interstitial O at the (10-11) twin boundary in WC-type TaN, one solute atom per 0.90 nm² | r²SCAN (remark: not checked against measurements) | segregation energy from an interstitial site in bulk TaN (negative if bound) (most stable site) -3.23 eV